Computed values

## Sr3MgRh3 (Cmcm, orthorhombic), (100) surface, Sr3MgRh3-terminated, with Sr3MgRh3 beneath
r2SCAN meta-GGA results
mean of the two principal surface stresses (tension positive): 1.0 N/m

## Zr2ZnN (Cmcm, orthorhombic), (021) surface, ZrZn-terminated, with N beneath
r2SCAN meta-GGA results
mean of the two principal surface stresses (tension positive): 2.3 N/m

## PrAgPb (P63mc), (10-10) surface, ending in AgPb over 2 Pr
r2SCAN meta-GGA results
mean of the two principal surface stresses (tension positive): 0.8 N/m

## orthorhombic SmVO3, (100) surface, terminated by 2 O, with Sm beneath
r2SCAN+U results
remark: 4f levels left out
mean of the two principal surface stresses (tension positive): 0.4 N/m

## LaCuSn (P63/mmc), (10-10) surface, ending in half a plane of La over CuSn
r2SCAN meta-GGA results
mean of the two principal surface stresses (tension positive): 0.0 N/m

## Nd5Ga3 (I4/mcm), (101) surface, ending in half a plane of Nd over Nd and Ga
r2SCAN meta-GGA results
mean of the two principal surface stresses (tension positive): 0.8 N/m

## PrTeCl (P4/nmm, tetragonal), (101) surface, Te-terminated, with Cl beneath
r2SCAN+rVV10 results
remark: 4f levels left out
mean of the two principal surface stresses (tension positive): 1.7 N/m

## Zr5C3N2 (R-3m, rhombohedral), (10-110) surface, Zr5C3N2-terminated, with Zr5C3N2 beneath
r2SCAN meta-GGA results
mean of the two principal surface stresses (tension positive): 2.4 N/m